Computed values

Calculations on GdAl2 (Fd-3m) with MS1 yield a DOS within ~0.4 eV of E$_{F}$ of 0.444 states/eV per atom, a spin polarization P close to the Fermi level of -9.02 % and a max. atomic spin moment m$_{s}$ of 7.080 μ_B.
With HSE, we obtain for ordered HfRuSi$_{0.5}$Ge$_{0.5}$ (P-6m2) (1 + 1 superlattice) a DOS within ~0.4 eV of E$_{F}$ of 0.452 states/eV per atom.